First-principles data

rutile GeO2 (P42/mnm), Ru interstitial defect | r²SCAN with HSE06 band edges (remark: a lower state may be missing; an unsure finite-size correction) | zero phonon line (electron capture at charge +3) 2.46 eV | relaxation energy (electron capture at charge +3) 0.87 eV | mean phonon energy (electron capture at charge +3) 68 meV | lower bound on the Huang Rhys factor (electron capture at charge +3) 12.8 | classical barrier to nonradiative capture (electron capture at charge +3) 0.72 eV | emission width at 300 K (electron capture at charge +3) 0.62 eV
gaseous ZrO2⁻, doublet, anion of: zirconium dioxide | ωB97X-D3(BJ) | Zr-O distance (center to ligand) 1.799 Å | O-Zr-O angle 111 degrees
Zn11Rh2 (I-43m) | rev-vdW-DF2 (remark: not checked against measurements) | harmonic free energy of formation at 200 °C -0.225 eV/atom | harmonic free energy of formation at 300 °C -0.222 eV/atom | harmonic free energy of formation at 400 °C -0.219 eV/atom
glassy phosphosilicate network of composition Si32P4O74 with 0.125 P atoms per Si, reaction Si-O + H2O → Si-OH + H-O of one molecule with one Si-O bond, single reaction site picked for a low TS: breaking bond 1.62 Å, first shell of attacked Si 4 O, first shell of leaving O 2 Si, angle at leaving atom 132° | r²SCAN on r²SCAN+rVV10 geometries (remark: not checked against measurements; the glass is a bond-switching model) | energy of the molecule beside the bond before it reacts (relative to the free gas and the empty glass) -0.43 eV
clean Si(001)-2×1, reaction PH3(g) → PH2* + H* (dissociative adsorption; PH2 goes to the Si atom and H to the Ga atom) at the two atoms of one dimer (bare Si and bare Ga), 2.36 nm² cell | r²SCAN+rVV10 | P-Si distance at the transition state (a bond that the reaction forms) 2.27 Å | H-Ga distance at the transition state (a bond that the reaction forms) 1.91 Å | P-H distance at the transition state (a bond that the reaction breaks) 1.69 Å | lower bound on the transition state's imaginary frequency 551 cm-1
RuO2 adsorbed on Ru(10-15) | rev-vdW-DF2 | zero-point energy change on adsorption 0.04 eV | net Bader charge on the adsorbate -1.02 e | work function change on adsorption (one adsorbate per 1.35 nm²) 0.23 eV | highest harmonic wavenumber of the adsorbate 615 cm-1
GaInZnO4 (R3m), Fe at the In position, ordered host lattice, charge-neutral defect, N↑ − N↓ = 5 | r²SCAN | distance from Fe to O (the 3 nearest O) 2.05 Å | stretching force constant between Fe and O (the 3 nearest O) 2.1 eV/Å² | distance from Fe to O (the 4th to 6th nearest O) 2.11 Å | stretching force constant between Fe and O (the 4th to 6th nearest O) 0.8 eV/Å²
polar o-Hf0.5Zr0.5O2 co-doped on the cation sublattice with Ba (6.25%) and Ta (12.5%), cell and ions relaxed to zero stress, single Hf13Zr13Ta4Ba2O64 SQS cell | GGA-PBEsol (remark: not checked against measurements) | mean optical permittivity 5.44
aqueous conversion of [Sn(NH2OH)(OH)4(H2O)] (distorted octahedral, singlet, ligand bound by 1 amine N, protonated at O on N) to [Sn(NH2OH)(OH)4] (trigonal bipyramidal, singlet, ligand bound by 1 amine N, protonated at O on N), balanced by liquid water; ligand, in any protonation state: hydroxylamine | r²SCAN-D4/SMD//B3LYP-D4 with no outer waters (remark: not checked against measurements) | standard Gibbs energy change at 25 °C 12.1 kJ/mol
Gd-substituted wurtzite Al0.83Sc0.17N (4.17% cation-site substitution), zero stress, one Al38Sc8Gd2N48 special quasirandom structure (SQS), single-domain | GGA-PBEsol (remark: not checked against measurements) | elastic constant C11 309 GPa | elastic constant C12 140 GPa | elastic constant C13 123 GPa | elastic constant C33 252 GPa | elastic constant C44 93 GPa
CoSi (P213), Nb on Co's site | RPBE + defect scattering theory (remark: not checked against measurements; only the initial slope, as a whole at.% may add far less; may not be converged with the cell's size; it's magnetic in only some functionals) | residual resistivity in the dilute limit 2880 μΩ cm per at.%
RhSi (Pnma), interstitial N | RPBE (remark: not checked against measurements) | formation energy relative to that of N's most stable site (extreme Rh-rich limit, where a native defect costs no energy) 0.51 eV | formation energy relative to that of N's most stable site (extreme Si-rich limit, where a native defect costs no energy) 1.39 eV | formation energy relative to that of N's most stable site (chemical potentials midway between their two extremes) 0.00 eV
gaseous Ir(SiH2Cl)(acac)Cl(CO)2, acac: acetylacetonate | ωB97X-D3(BJ) | dipole moment 4.34 D
polar orthorhombic (Pca21) HfO2 with Si on 6.25% of the cation sites, clamped to the polar phase's (001) plane at -1% biaxial strain, in its own lowest orientation, one quasi-random Hf30Si2O64 cell | GGA-PBEsol (remark: not checked against measurements) | shortest edge of the pseudocubic cell 4.938 Å | middle edge of the pseudocubic cell 5.045 Å | longest edge of the pseudocubic cell 5.212 Å
diamond (C), Mo substitutional, total magnetic moment 1 μB for q = +1 and 2 μB for q = 0 | r²SCAN (remark: such values missed their lab check) | relaxation energy (charge +1, from the geometry of charge 0) 0.08 eV | Huang Rhys factor (charge +1, from the geometry of charge 0) 1.3 | effective phonon energy (charge +1, along the +1/0 configuration coordinate) 60 meV | relaxation energy (charge 0, from the geometry of charge +1) 0.13 eV | Huang Rhys factor (charge 0, from the geometry of charge +1) 1.7 | effective phonon energy (charge 0, along the +1/0 configuration coordinate) 76 meV
the gas-phase dissociative electron attachment e⁻ + Ti(OMe)4(OH2) → Ti(OMe)3(OH2)⁻ (as loosely held pieces) + OCH3 | ωB97M-V//ωB97X-D3(BJ) (remark: not checked against measurements; a ground state's spin is unsure) | thermochemical threshold energy at 0 K 3.61 eV